{"compound": "C23H18Ag2N12", "space_group": "P1, triclinic", "method": "r2SCAN+rVV10", "mean Ag Bader volume [Å3]": 20.7, "mean C Bader volume [Å3]": 9.8, "mean N Bader volume [Å3]": 17.3, "mean H Bader volume [Å3]": 6.5}
{"compound": "Ca2Sr9Ba4", "space_group": "P-1, triclinic", "method": "r²SCAN", "mean Ba Bader volume [Å3]": 53.7, "mean Sr Bader volume [Å3]": 54.2, "mean Ca Bader volume [Å3]": 70.0}
{"compound": "Ga13Au2", "space_group": "P-1, triclinic", "method": "r²SCAN", "mean Au Bader volume [Å3]": 23.0, "mean Ga Bader volume [Å3]": 17.7}
{"compound": "Al6ScLa", "space_group": "P-6m2, hexagonal", "method": "r²SCAN", "mean La Bader volume [Å3]": 22.6, "mean Sc Bader volume [Å3]": 13.2, "mean Al Bader volume [Å3]": 20.6}